r2SCAN predicts that Pd8Ni3Pt in P1 (+0.8% uniaxial strain along [100]) has a DOS near E_F (about ±0.4 eV) of 0.954 states/eV per atom, a spin polarisation of the electronic states near the Fermi level of -43.61 %, a maximum site-projected spin moment of 1.207 μ_B, a strain energy of 0.373 meV atom⁻¹ and an applied uniaxial stress (σ > 0 for tension) of 1.030 GPa.